Relaxed structures from a DFT study of these cases:
- an N vacancy with added 2 H near the interface of Si3N4 on the polar faces of GaN
- an N vacancy near the interface of Si3N4 on the polar faces of GaN

They can include metastable forms and reference structures, such as a clean host or a free molecule. Learned potentials proposed many of the starting structures, and made any amorphous part.

A periodic cell (Ga75H23N145Si50, charge +3), relaxed in r2SCAN:
293
Lattice="11.4786 0 0 -0.4415 11.4701 0 -0.2932 -0.2245 23.9293" pbc="T T T"
H 7.225 10.315 0.023
N 10.154 1.238 0.439
N 0.026 6.63 0.542
N 9.186 4.403 0.676
N 1.678 0.439 0.85
N 6.994 1.972 0.817
N 3.831 2.719 0.83
N 0.755 3.568 0.83
N 6.128 4.991 0.755
N 2.156 8.861 0.814
N 10.531 9.641 0.765
N 4.299 11.102 0.779
N 3.041 5.779 0.895
N 8.303 7.366 0.918
N 5.261 8.096 0.89
N 7.412 10.413 1.014
Ga 8.748 2.503 1.214
Ga 0.391 1.687 1.333
Ga 4.747 6.269 1.33
Ga 1.763 7.039 1.338
Ga 10.139 7.844 1.313
Ga 9.231 10.985 1.282
Ga 6.518 0.278 1.419
Ga 3.368 0.91 1.424
Ga 5.677 3.173 1.353
Ga 2.565 4.074 1.436
Ga 10.948 4.88 1.396
Ga 7.857 5.564 1.411
Ga 3.896 9.358 1.446
Ga 0.828 10.188 1.353
Ga 7.009 8.626 1.525
N 0.349 1.745 3.325
N 8.795 2.509 3.261
N 10.962 4.837 3.33
N 1.682 7.098 3.343
N 10.105 7.855 3.295
N 0.809 10.126 3.345
N 9.218 10.94 3.283
N 6.529 0.198 3.394
N 3.467 0.953 3.395
N 5.64 3.252 3.356
N 2.56 4.003 3.397
N 7.876 5.555 3.353
N 4.798 6.333 3.376
N 3.891 9.38 3.404
N 6.996 8.615 3.475
Ga 7.021 1.999 3.904
Ga 6.099 5.009 3.866
Ga 2.997 5.806 3.923
Ga 5.21 8.108 3.863
Ga 10.527 9.654 3.949
Ga 1.67 0.455 3.953
Ga 10.09 1.242 3.968
Ga 3.883 2.736 3.988
Ga 0.788 3.508 3.971
Ga 9.213 4.266 3.953
Ga -0.061 6.601 3.993
Ga 8.372 7.331 3.972
Ga 2.095 8.864 3.992
Ga 7.465 10.449 3.966
Ga 4.341 11.182 4.025
H 6.357 6.338 5.536
N 1.681 0.458 5.942
N 10.088 1.231 5.941
N 7.018 1.991 5.906
N 0.794 3.501 5.936
N 9.221 4.269 5.919
N 6.17 5.374 5.852
N 2.972 5.795 5.918
N -0.071 6.579 5.949
N 8.358 7.347 5.938
H 5.149 8.26 5.908
N 10.53 9.654 5.921
N 7.467 10.434 5.933
N 3.893 2.759 5.96
N 2.13 8.867 5.951
N 4.351 11.169 5.98
Ga 6.571 0.192 6.607
Ga 3.41 0.96 6.623
Ga 0.37 1.729 6.624
Ga 8.779 2.494 6.594
Ga 2.519 3.988 6.611
Ga 10.989 4.784 6.594
Ga 8.007 5.553 6.629
Ga 1.681 7.092 6.605
Ga 10.15 7.893 6.607
Ga 7.245 8.71 6.646
Ga 3.787 9.477 6.64
Ga 0.793 10.165 6.622
Ga 9.253 10.941 6.616
Ga 5.623 2.993 6.665
Ga 4.606 6.032 6.749
N 8.761 2.497 8.535
N 5.668 3.249 8.533
N 10.995 4.789 8.537
N 7.89 5.561 8.52
N 1.716 7.087 8.533
N 10.108 7.907 8.544
N 6.992 8.624 8.506
N 3.901 9.351 8.526
N 6.55 0.2 8.551
N 3.45 0.969 8.564
N 0.389 1.725 8.588
N 2.575 4.02 8.555
N 4.778 6.281 8.573
N 0.82 10.144 8.581
N 9.214 10.905 8.564
Ga 10.092 1.224 9.215
Ga 7.016 1.976 9.222
Ga 9.226 4.286 9.163
Ga 6.157 5.01 9.203
Ga -0.061 6.596 9.159
Ga 8.355 7.347 9.158
Ga 5.231 8.093 9.16
Ga 2.121 8.855 9.246
Ga 7.452 10.421 9.223
Ga 4.324 11.153 9.199
Ga 1.702 0.439 9.296
Ga 3.877 2.749 9.253
Ga 0.824 3.505 9.266
Ga 2.964 5.792 9.259
Ga 10.55 9.684 9.312
N 8.344 7.377 11.044
N 10.06 1.238 11.14
N 9.202 4.339 11.064
N 6.143 4.978 11.118
N -0.058 6.631 11.062
N 5.247 8.043 11.067
N 4.279 11.086 11.111
N 6.993 1.963 11.159
N 3.899 2.752 11.178
N 0.829 3.521 11.244
N 3.003 5.797 11.166
N 2.152 8.829 11.179
N 7.429 10.394 11.162
N 1.712 0.419 11.251
N 10.554 9.742 11.32
Ga 6.473 0.157 11.74
Ga 8.78 2.562 11.723
Ga 10.966 4.865 11.686
Ga 7.876 5.621 11.747
Ga 4.797 6.249 11.731
Ga 6.999 8.587 11.726
Ga 5.666 3.207 11.815
Ga 1.671 7.052 11.845
Ga 10.098 7.898 11.755
Ga 3.934 9.279 11.782
Ga 3.475 0.952 11.884
Ga 0.352 1.701 11.867
Ga 9.129 11.001 11.911
Ga 2.601 4.042 11.96
Ga 0.934 10.101 12.036
H 3.673 1.086 13.444
H 0.217 1.493 13.397
N 6.109 0.006 13.56
N 8.949 2.947 13.56
N 10.799 5.195 13.599
N 8.086 5.772 13.644
N 5.023 6.097 13.607
N 10.002 7.816 13.637
N 6.988 8.277 13.596
N 1.406 7.123 13.747
N 4.067 8.68 13.743
N 2.961 4.273 13.809
N 9.041 -0.022 13.931
N 5.591 3.126 13.874
H -0.012 4.529 14.03
N 1.571 9.811 13.953
H 6.563 3.381 14.095
Si 9.155 4.569 14.103
H 4.27 9.612 14.14
Si 8.407 7.418 14.167
Si 5.503 7.605 14.212
Si -0.213 6.832 14.284
Si 4.565 4.646 14.376
H 0.461 2.647 14.47
Si 2.388 8.331 14.495
H 9.34 10.956 14.494
Si 5.634 1.329 14.62
Si 6.973 11.159 14.629
Si 8.854 1.709 14.726
N 0.558 3.4 15.154
N 7.282 1.36 15.296
Si 2.182 3.899 15.283
Si 0.9 10.595 15.253
N 1.531 0.802 15.503
N 10.675 10.639 15.673
N 9.208 4.317 15.764
N 4.67 0.455 15.91
N 10.113 1.83 15.912
N 3.382 2.733 15.851
N 5.7 7.64 15.914
N 8.474 7.853 15.863
N 6.596 10.161 15.931
N -0.381 6.782 16.024
N 4.722 4.828 16.097
Si 10.624 3.453 16.187
N 2.813 8.036 16.171
Si -0.09 0.796 16.288
Si 3.029 1.171 16.284
H 9.04 5.1 16.383
N 1.962 5.251 16.402
Si 7.045 8.577 16.455
Si 9.81 7.577 16.908
Si 4.381 7.92 16.911
N 1.294 10.018 16.889
Si 5.28 10.854 16.93
Si 4.549 3.335 16.994
H 6.446 2.066 17.087
Si 3.455 5.388 17.212
Si 0.509 5.744 17.164
Si -0.359 10.185 17.296
N 4.253 9.57 17.536
N 11.085 4.203 17.624
Si 2.516 9.165 17.608
N 5.707 2.355 17.733
H 6.81 6.036 17.845
N 2.599 1.344 17.93
N 10.309 8.906 17.945
N -0.136 0.303 18.004
N 9.4 6.424 18.093
N 4.069 6.692 18.109
N 6.863 0.108 18.178
N 3.504 3.995 18.206
N 7.091 8.755 18.163
H 2.048 0.604 18.339
H 8.752 2.131 18.642
N 0.609 6.74 18.597
Si 7.929 5.981 18.799
Si 2.671 2.724 18.936
Si 7.38 10.348 18.888
N 9.647 2.195 19.123
Si 10.068 3.876 19.059
Si 5.928 1.26 19.158
N 8.359 4.415 19.34
N 2.113 8.846 19.341
Si 10.365 0.673 19.412
Si 10.568 6.504 19.377
N 8.985 10.66 19.509
Si 10.118 9.288 19.648
Si 6.504 8.113 19.725
Si 4.278 6.271 19.832
Si 1.612 7.263 19.944
N 4.986 -0.076 19.962
N 1.295 3.02 19.965
N 3.802 2.298 20.135
N 10.93 4.971 20.088
N 5.433 4.896 20.185
N 2.569 5.853 20.28
N 7.5 6.85 20.256
N 9.903 7.764 20.326
N 4.897 7.915 20.284
N 6.644 9.742 20.326
N 6.401 2.461 20.381
Si 7.116 4.026 20.43
N 2.146 0.31 20.511
Si 1.132 4.649 20.608
N -0.024 9.879 20.609
Si 1.718 10.057 20.586
Si 3.778 0.734 20.792
Si 4.897 3.358 20.754
Si 4.785 9.721 20.806
Si 1.132 1.59 21.046
N 10.991 0.93 21.133
H -0.385 10.691 21.124
Si 8.693 7.368 21.469
H 0.17 8.234 21.527
N 0.711 7.369 21.572
N 3.14 9.866 21.687
Si 7.265 10.082 21.919
N 8.365 0.276 22.143
N 7.364 4.297 22.176
N 0.782 4.828 22.326
N 8.204 8.732 22.347
H 7.551 0.837 22.418
N 4.517 3.636 22.419
N 9.547 6.024 22.371
N 5.536 10.134 22.422
N 4.078 0.937 22.476
Si 9.803 1.257 22.465
N 1.67 2.292 22.539
N 10.118 3.03 22.516
H 5.492 6.137 22.573
Si -0.162 6.234 22.627
Si 8.973 4.395 22.817
Si 5.789 4.729 22.911
Si 4.051 10.824 22.941
Si 3.42 2.405 23.025
Si 0.377 3.349 23.026
H 1.919 8.633 23.719
H 10.159 9.397 23.671
H 7.96 7.324 23.835
H 5.021 7.953 23.799

A periodic cell (Ga75H23N145Si50, charge +3), relaxed in r2SCAN:
293
Lattice="11.4786 0 0 -0.4415 11.4701 0 -0.2932 -0.2245 23.9293" pbc="T T T"
H 7.233 10.323 0.019
N 10.165 1.231 0.437
N 0.039 6.622 0.538
N 9.192 4.394 0.677
N 6.999 1.965 0.81
N 3.841 2.71 0.835
N 0.764 3.561 0.831
N 6.135 4.977 0.755
N 2.17 8.853 0.824
N 10.543 9.632 0.764
N 4.307 11.09 0.784
N 1.689 0.431 0.854
N 3.058 5.769 0.903
N 8.314 7.344 0.918
N 5.271 8.077 0.903
N 7.422 10.409 1.009
Ga 8.752 2.493 1.219
Ga 0.401 1.679 1.336
Ga 1.777 7.027 1.34
Ga 10.15 7.832 1.307
Ga 9.242 10.977 1.279
Ga 6.527 0.274 1.423
Ga 3.378 0.902 1.433
Ga 5.689 3.168 1.379
Ga 2.576 4.064 1.444
Ga 10.954 4.871 1.397
Ga 7.854 5.542 1.425
Ga 4.765 6.245 1.361
Ga 0.839 10.18 1.358
Ga 7.026 8.617 1.509
Ga 3.913 9.345 1.459
N 0.358 1.733 3.33
N 8.803 2.492 3.261
N 10.97 4.826 3.329
N 1.694 7.086 3.344
N 10.121 7.841 3.285
N 9.228 10.929 3.281
N 6.537 0.188 3.396
N 3.479 0.938 3.402
N 5.654 3.25 3.361
N 2.57 3.989 3.4
N 7.879 5.527 3.356
N 4.819 6.305 3.398
N 3.916 9.357 3.425
N 0.819 10.115 3.351
N 7.023 8.603 3.457
Ga 7.024 1.992 3.923
Ga 3.01 5.792 3.929
Ga 8.387 7.295 3.945
Ga 5.246 8.074 3.856
Ga 10.533 9.638 3.942
Ga 1.682 0.445 3.958
Ga 10.097 1.23 3.968
Ga 3.901 2.727 4.002
Ga 0.798 3.5 3.971
Ga 9.221 4.248 3.956
Ga 6.119 5.006 3.98
Ga -0.05 6.589 3.991
Ga 2.109 8.85 3.988
Ga 7.473 10.441 3.957
Ga 4.353 11.167 4.028
H 5.39 8.125 5.848
N 10.09 1.204 5.947
N 7.019 1.96 5.92
N 0.796 3.498 5.936
N 9.216 4.256 5.919
N 6.129 5.009 5.938
N 3.001 5.798 5.917
N -0.065 6.572 5.949
N 8.364 7.29 5.895
N 10.515 9.635 5.92
N 7.445 10.381 5.941
N 1.692 0.445 5.951
N 3.904 2.743 5.966
N 2.119 8.857 5.952
N 4.361 11.162 5.993
Ga 7.099 8.578 6.418
Ga 6.583 0.198 6.595
Ga 3.428 0.991 6.621
Ga 0.376 1.722 6.606
Ga 8.774 2.481 6.577
Ga 5.684 3.187 6.578
Ga 2.54 3.982 6.591
Ga 10.975 4.777 6.581
Ga 7.901 5.518 6.555
Ga 1.695 7.07 6.598
Ga 10.12 7.866 6.585
Ga 0.766 10.161 6.616
Ga 9.221 10.906 6.594
Ga 4.707 5.997 6.657
Ga 3.693 9.555 6.686
N 6.853 8.427 8.329
N 8.764 2.497 8.534
N 5.657 3.238 8.525
N 2.57 4.001 8.543
N 10.989 4.79 8.53
N 7.869 5.569 8.485
N 4.745 6.227 8.525
N 1.707 7.083 8.53
N 10.091 7.92 8.532
N 3.889 9.348 8.542
H 6.727 9.432 8.451
N 6.571 0.188 8.57
N 3.466 0.95 8.571
N 0.419 1.733 8.579
N 0.814 10.142 8.581
N 9.26 10.937 8.563
Ga 9.21 4.307 9.133
Ga -0.072 6.597 9.142
Ga 8.35 7.336 9.118
Ga 5.123 7.991 9.149
Ga 10.147 1.288 9.21
Ga 6.989 2.038 9.205
Ga 3.891 2.743 9.234
Ga 6.141 4.996 9.182
Ga 2.955 5.766 9.227
Ga 4.329 11.148 9.225
Ga 1.716 0.436 9.292
Ga 0.831 3.517 9.253
Ga 2.097 8.845 9.252
Ga 10.558 9.678 9.322
Ga 7.612 10.834 9.425
N 9.193 4.349 11.045
N -0.067 6.64 11.049
N 8.33 7.396 11.008
N 5.237 8.042 11.048
N 10.057 1.24 11.14
N 6.137 4.984 11.108
N 2.998 5.799 11.147
N 4.281 11.087 11.132
N 1.71 0.42 11.249
N 6.991 1.968 11.155
N 3.895 2.752 11.173
N 0.826 3.528 11.237
N 2.147 8.83 11.18
N 7.444 10.43 11.236
N 10.553 9.749 11.331
Ga 8.778 2.576 11.715
Ga 10.959 4.871 11.669
Ga 7.868 5.63 11.728
Ga 4.788 6.242 11.728
Ga 10.089 7.9 11.744
Ga 6.988 8.584 11.704
Ga 6.448 0.19 11.783
Ga 5.658 3.217 11.809
Ga 1.665 7.048 11.834
Ga 3.927 9.277 11.782
Ga 3.466 0.963 11.89
Ga 0.359 1.712 11.863
Ga 2.601 4.045 11.95
Ga 0.938 10.103 12.043
Ga 9.172 11.017 11.993
H 3.656 1.085 13.448
H 0.213 1.49 13.391
N 6.106 0.022 13.59
N 8.951 2.954 13.553
N 10.797 5.202 13.585
N 8.086 5.781 13.626
N 5.021 6.103 13.603
N 9.997 7.822 13.626
N 6.983 8.282 13.576
N 1.403 7.127 13.738
N 4.066 8.685 13.736
N 2.964 4.277 13.802
N 5.594 3.134 13.876
N 9.053 -0.012 13.957
H -0.012 4.536 14.015
N 1.57 9.814 13.953
H 6.567 3.392 14.089
Si 9.155 4.579 14.091
H 4.267 9.616 14.136
Si 8.403 7.425 14.157
Si 5.501 7.612 14.205
Si -0.216 6.838 14.275
Si 4.565 4.651 14.375
H 0.463 2.653 14.465
Si 2.385 8.332 14.492
H 9.347 10.973 14.542
Si 5.639 1.349 14.645
Si 6.978 11.177 14.648
Si 8.86 1.73 14.734
N 0.56 3.41 15.143
N 7.291 1.377 15.31
Si 2.185 3.905 15.277
Si 0.902 10.601 15.254
N 1.534 0.807 15.504
N 10.676 10.648 15.672
N 3.386 2.738 15.847
N 9.211 4.325 15.751
N 4.674 0.465 15.921
N 10.122 1.841 15.913
N 5.7 7.649 15.906
N 8.472 7.858 15.854
N 6.599 10.167 15.936
N -0.383 6.788 16.014
N 4.722 4.833 16.095
Si 10.63 3.465 16.181
N 2.814 8.039 16.165
Si -0.084 0.804 16.294
Si 3.031 1.178 16.286
H 9.034 5.101 16.377
N 1.963 5.257 16.395
Si 7.046 8.582 16.456
Si 9.808 7.58 16.902
Si 4.382 7.923 16.907
N 1.292 10.018 16.886
Si 5.28 10.857 16.939
Si 4.551 3.341 16.995
H 6.457 2.082 17.099
Si 3.453 5.392 17.21
Si 0.511 5.752 17.158
Si -0.361 10.189 17.296
N 4.252 9.572 17.532
N 11.088 4.21 17.618
Si 2.515 9.166 17.608
N 5.709 2.364 17.736
H 6.813 6.036 17.843
N 2.597 1.349 17.929
N 10.305 8.91 17.939
N -0.133 0.307 18.005
N 9.401 6.426 18.087
N 4.071 6.696 18.105
N 6.862 0.112 18.181
N 3.501 3.999 18.203
N 7.092 8.757 18.162
H 2.053 0.606 18.342
N 0.611 6.747 18.59
H 8.749 2.134 18.66
Si 7.932 5.981 18.797
Si 2.676 2.726 18.939
Si 7.381 10.351 18.89
N 9.654 2.198 19.119
Si 10.072 3.879 19.058
Si 5.923 1.264 19.163
N 8.364 4.416 19.338
N 2.116 8.846 19.338
Si 10.369 0.676 19.415
Si 10.572 6.506 19.372
N 8.988 10.663 19.506
Si 10.118 9.289 19.646
Si 6.508 8.113 19.726
Si 4.282 6.27 19.831
Si 1.614 7.264 19.941
N 4.987 -0.079 19.962
N 1.303 3.02 19.968
N 3.818 2.291 20.124
N 10.937 4.973 20.082
N 5.436 4.894 20.179
N 2.572 5.854 20.274
N 7.504 6.849 20.254
N 9.905 7.763 20.321
N 4.9 7.914 20.281
N 6.648 9.742 20.326
N 6.408 2.461 20.382
Si 7.122 4.027 20.432
N 2.15 0.31 20.51
Si 1.137 4.649 20.608
N -0.021 9.879 20.604
Si 1.722 10.056 20.586
Si 3.782 0.731 20.794
Si 4.902 3.358 20.755
Si 4.788 9.72 20.808
Si 1.137 1.588 21.049
N 10.996 0.928 21.133
H -0.382 10.693 21.118
Si 8.699 7.365 21.469
H 0.171 8.23 21.523
N 0.714 7.366 21.567
N 3.142 9.863 21.687
Si 7.27 10.08 21.919
N 8.37 0.275 22.144
N 7.369 4.296 22.175
N 0.789 4.824 22.325
N 8.21 8.731 22.342
H 7.557 0.833 22.43
N 4.519 3.632 22.417
N 9.554 6.02 22.368
N 5.539 10.13 22.421
N 4.083 0.931 22.477
Si 9.809 1.253 22.471
N 1.678 2.288 22.541
N 10.126 3.027 22.516
H 5.495 6.128 22.573
Si -0.156 6.23 22.628
Si 8.978 4.39 22.82
Si 5.792 4.721 22.918
Si 4.056 10.818 22.947
Si 3.429 2.399 23.033
Si 0.385 3.345 23.029
H 1.937 8.629 23.729
H 10.177 9.393 23.671
H 7.971 7.28 23.833
H 5.015 7.919 23.81

A periodic cell (Ga75H23N145Si50, net moment 1 μB), relaxed in r2SCAN:
293
Lattice="11.4786 0 0 -0.4415 11.4701 0 -0.2932 -0.2245 23.9293" pbc="T T T"
H 7.252 10.224 0.037
N 10.148 1.227 0.447
N 0.018 6.629 0.55
N 9.176 4.405 0.687
N 1.67 0.433 0.827
N 6.992 1.958 0.784
N 3.831 2.718 0.828
N 0.753 3.564 0.837
N 6.13 4.973 0.755
N 3.036 5.775 0.846
N 2.13 8.853 0.788
N 10.519 9.632 0.783
N 4.293 11.108 0.756
N 8.282 7.362 0.948
N 5.248 8.075 0.883
N 7.404 10.379 1.024
Ga 8.732 2.497 1.251
Ga 9.216 10.967 1.323
Ga 6.525 0.265 1.43
Ga 3.356 0.907 1.438
Ga 0.39 1.677 1.358
Ga 5.687 3.161 1.398
Ga 10.943 4.874 1.422
Ga 4.738 6.244 1.375
Ga 1.772 7.032 1.363
Ga 10.119 7.839 1.359
Ga 3.879 9.352 1.413
Ga 0.821 10.185 1.375
Ga 2.573 4.085 1.461
Ga 7.839 5.559 1.463
Ga 6.967 8.602 1.603
N 0.344 1.742 3.334
N 8.792 2.504 3.268
N 10.965 4.836 3.341
N 4.804 6.279 3.348
N 10.086 7.847 3.321
N 3.853 9.41 3.313
N 9.199 10.93 3.303
N 6.529 0.19 3.385
N 3.455 0.962 3.386
N 5.651 3.244 3.355
N 2.562 4.004 3.403
N 7.873 5.548 3.384
N 1.691 7.097 3.351
N 0.792 10.13 3.351
N 6.933 8.592 3.526
Ga 5.106 8.077 3.947
Ga 1.671 0.454 3.982
Ga 10.083 1.232 3.993
Ga 7.012 1.984 3.957
Ga 3.896 2.737 4.021
Ga 0.797 3.509 3.997
Ga 9.211 4.265 3.987
Ga 6.107 5.006 4.01
Ga 3.018 5.803 3.982
Ga -0.055 6.606 4.02
Ga 8.333 7.33 4.049
Ga 2.106 8.88 4.012
Ga 10.518 9.647 3.982
Ga 7.436 10.42 4.023
Ga 4.329 11.173 4.017
H 4.539 8.292 5.475
N 7.034 1.948 5.926
N 9.238 4.27 5.937
N 6.173 4.92 5.944
N 3.06 5.811 5.95
N 10.537 9.65 5.942
N 1.685 0.466 5.956
N 10.106 1.226 5.956
N 3.905 2.755 5.973
N 0.822 3.515 5.953
N -0.028 6.585 5.966
N 8.388 7.341 5.98
N 2.128 8.908 5.967
N 7.479 10.41 5.967
N 4.34 11.23 5.962
H 5.86 7.459 6.42
Ga 6.571 0.183 6.601
Ga 3.434 0.991 6.617
Ga 0.385 1.74 6.625
Ga 8.775 2.489 6.588
Ga 5.695 3.176 6.594
Ga 2.583 4.027 6.605
Ga 10.998 4.794 6.594
Ga 7.905 5.546 6.567
Ga 4.852 6.152 6.613
Ga 1.751 7.106 6.593
Ga 10.138 7.876 6.61
Ga 3.912 9.461 6.582
Ga 0.809 10.164 6.625
Ga 9.235 10.918 6.619
Ga 7.048 8.638 6.665
N 8.773 2.492 8.543
N 5.681 3.22 8.547
N 11.008 4.789 8.547
N 7.895 5.56 8.507
N 1.738 7.085 8.535
N 3.913 9.343 8.527
N 6.564 0.184 8.564
N 3.459 0.961 8.574
N 0.403 1.728 8.6
N 2.59 4.013 8.562
N 4.801 6.262 8.558
N 10.136 7.901 8.561
N 7.05 8.631 8.599
N 0.831 10.149 8.596
N 9.234 10.911 8.58
Ga 9.221 4.295 9.133
Ga -0.031 6.597 9.144
Ga 8.371 7.338 9.147
Ga 5.263 8.07 9.127
Ga 10.103 1.227 9.204
Ga 7.009 1.968 9.196
Ga 3.911 2.744 9.221
Ga 0.846 3.511 9.247
Ga 6.152 4.998 9.169
Ga 3.025 5.793 9.207
Ga 2.15 8.855 9.218
Ga 7.469 10.407 9.219
Ga 4.336 11.135 9.173
Ga 1.72 0.441 9.287
Ga 10.562 9.678 9.294
N 10.078 1.239 11.144
N 9.213 4.334 11.057
N 6.158 4.976 11.117
N -0.042 6.63 11.064
N 8.367 7.364 11.057
N 5.258 8.039 11.07
N 4.291 11.086 11.109
N 7.007 1.954 11.164
N 3.909 2.752 11.176
N 0.84 3.523 11.244
N 3.017 5.796 11.15
N 2.16 8.828 11.177
N 7.447 10.395 11.18
N 1.731 0.425 11.269
N 10.569 9.74 11.327
Ga 6.487 0.151 11.724
Ga 8.788 2.56 11.705
Ga 10.974 4.864 11.66
Ga 7.886 5.613 11.729
Ga 4.811 6.246 11.704
Ga 10.111 7.893 11.743
Ga 7.013 8.58 11.701
Ga 3.947 9.273 11.747
Ga 5.68 3.21 11.782
Ga 1.69 7.047 11.822
Ga 3.503 0.958 11.865
Ga 0.365 1.708 11.859
Ga 2.615 4.047 11.928
Ga 9.144 10.998 11.885
Ga 0.944 10.1 12.012
H 3.776 1.113 13.446
H 0.223 1.516 13.396
N 6.107 -0.012 13.553
N 8.955 2.946 13.557
N 10.803 5.196 13.593
N 8.09 5.769 13.644
N 5.022 6.096 13.601
N 10.008 7.816 13.639
N 6.992 8.275 13.594
N 1.412 7.122 13.744
N 4.069 8.674 13.742
N 2.957 4.27 13.801
N 9.034 -0.012 13.943
N 5.586 3.128 13.87
H -0.005 4.53 14.01
N 1.577 9.81 13.961
H 6.557 3.377 14.094
Si 9.16 4.567 14.09
H 4.274 9.613 14.121
Si 8.409 7.415 14.153
Si 5.505 7.603 14.195
Si -0.208 6.832 14.272
Si 4.563 4.644 14.357
H 0.453 2.651 14.457
Si 2.393 8.331 14.482
H 9.331 10.96 14.495
Si 5.601 1.321 14.578
Si 6.966 11.166 14.622
Si 8.841 1.708 14.717
N 0.557 3.391 15.157
N 7.26 1.366 15.282
Si 2.18 3.899 15.269
Si 0.9 10.589 15.254
N 1.525 0.797 15.505
N 10.675 10.635 15.681
N 3.372 2.731 15.848
N 9.21 4.319 15.757
N 4.659 0.449 15.907
N 10.102 1.828 15.916
N 5.7 7.64 15.907
N 8.475 7.854 15.86
N 6.594 10.165 15.929
N -0.381 6.783 16.021
N 4.714 4.827 16.088
Si 10.621 3.451 16.18
N 2.811 8.035 16.171
Si -0.098 0.796 16.284
Si 3.023 1.169 16.28
H 9.051 5.11 16.367
N 1.956 5.25 16.397
Si 7.043 8.579 16.444
Si 9.81 7.578 16.902
Si 4.381 7.92 16.902
N 1.294 10.02 16.897
Si 5.275 10.856 16.92
Si 4.541 3.335 16.981
H 6.426 2.055 17.06
Si 3.451 5.389 17.201
Si 0.505 5.745 17.159
Si -0.358 10.189 17.302
N 4.254 9.568 17.534
N 11.08 4.202 17.619
Si 2.516 9.159 17.604
N 5.7 2.354 17.717
H 6.813 6.04 17.838
N 2.588 1.349 17.925
N 10.308 8.908 17.946
N -0.14 0.307 18.007
N 9.399 6.429 18.093
N 4.067 6.692 18.102
N 6.86 0.113 18.172
N 3.497 3.998 18.196
N 7.09 8.759 18.156
H 2.041 0.609 18.339
H 8.75 2.13 18.64
N 0.607 6.739 18.596
Si 7.927 5.984 18.796
Si 2.666 2.729 18.932
Si 7.376 10.353 18.881
Si 5.919 1.268 19.147
N 9.645 2.197 19.12
Si 10.063 3.879 19.055
N 8.356 4.417 19.334
N 2.108 8.843 19.338
Si 10.364 0.677 19.421
Si 10.566 6.506 19.379
N 8.981 10.664 19.507
Si 10.112 9.289 19.648
Si 6.504 8.118 19.721
Si 4.279 6.27 19.826
N 4.976 -0.069 19.943
Si 1.606 7.262 19.948
N 1.293 3.024 19.963
N 3.808 2.301 20.115
N 10.925 4.971 20.082
N 5.431 4.896 20.164
N 2.567 5.855 20.278
N 7.498 6.853 20.25
N 9.897 7.765 20.325
N 4.896 7.918 20.274
N 6.641 9.749 20.318
N 6.399 2.466 20.366
Si 7.117 4.028 20.434
N 2.139 0.317 20.502
Si 1.122 4.649 20.617
N -0.027 9.883 20.602
Si 1.718 10.062 20.581
Si 4.895 3.363 20.749
Si 3.773 0.74 20.783
Si 4.78 9.732 20.799
N 10.986 0.931 21.137
Si 1.127 1.595 21.052
H -0.387 10.695 21.119
Si 8.69 7.367 21.477
H 0.164 8.229 21.527
N 0.703 7.364 21.57
N 3.137 9.878 21.671
Si 7.256 10.093 21.919
N 8.36 0.281 22.149
N 7.364 4.293 22.171
N 0.768 4.826 22.326
N 8.195 8.74 22.328
N 4.514 3.639 22.407
N 9.541 6.023 22.369
N 5.527 10.148 22.401
H 7.563 0.817 22.514
N 4.076 0.947 22.457
Si 9.799 1.253 22.502
N 1.671 2.3 22.535
N 10.116 3.029 22.523
H 5.502 6.118 22.562
Si -0.169 6.235 22.655
Si 8.966 4.391 22.84
Si 5.79 4.717 22.935
Si 4.05 10.838 22.942
Si 3.424 2.409 23.037
Si 0.375 3.348 23.044
H 1.861 8.61 23.694
H 10.145 9.387 23.692
H 5.038 7.903 23.795
H 7.925 7.313 23.869
